DFT (r2SCAN) predicts that the orthorhombic RhAs(100) surface (Pnma, orthorhombic) (5.6 Å film) has a mean nearest-neighbor separation of 2.399 angstrom, a film thickness measured between the outermost atomic centers of 4.987 angstrom and a minimum atomic pair distance r_min of 2.396 angstrom.

DFT (r2SCAN) predicts that the tetragonal RuIr8(110) surface (I4/mmm, tetragonal) (22.9 Å film) has a mean nearest-neighbor separation of 2.670 angstrom, a film thickness measured between the outermost atomic centers of 20.91 angstrom and a minimum atomic pair distance r_min of 2.619 angstrom.

DFT (r2SCAN) predicts that the (11-20) surface of Ta2RuCoSi2 (R-3m) (7.8 Å film) has a mean nearest-neighbor separation of 2.408 angstrom, a film thickness measured between the outermost atomic centers of 5.857 angstrom and a minimum atomic pair distance r_min of 2.342 angstrom.

DFT-PBEsol predicts that a (100) film of CrRh8 (about 8 Å thick ({110} on the underlying cubic axes), with Au for the outermost Rh) has a mean nearest-neighbor separation of 2.564 angstrom, a z_max − z_min of the atomic positions of 6.991 angstrom and a first-neighbor distance from a substitutional site to the film's host atoms of 2.745 angstrom.

DFT (r2SCAN) predicts that the tetragonal Ga5As4Sb(100) surface (I-4, tetragonal) (9.1 Å film) has a mean nearest-neighbor separation of 2.495 angstrom, a film thickness measured between the outermost atomic centers of 8.315 angstrom and a minimum atomic pair distance r_min of 2.420 angstrom.

DFT (r2SCAN) gives the orthorhombic CuPS(010) surface (Pnma, orthorhombic) (3.5 Å film) a mean nearest-neighbor separation of 2.113 angstrom, a film thickness measured between the outermost atomic centers of 2.310 angstrom and a minimum atomic pair distance r_min of 2.040 angstrom.

DFT (r2SCAN) predicts that the orthorhombic TiMo6(001) surface (Fmmm, orthorhombic) (15.4 Å film) has a mean nearest-neighbor separation of 2.672 angstrom, a film thickness measured between the outermost atomic centers of 13.12 angstrom and a minimum atomic pair distance r_min of 2.635 angstrom.

DFT (r2SCAN) predicts that the rhombohedral LiSnS2(11-20) surface (R-3m, rhombohedral) (9.4 Å film) has a mean nearest-neighbor separation of 2.515 angstrom, a film thickness measured between the outermost atomic centers of 7.789 angstrom and a minimum atomic pair distance r_min of 2.430 angstrom.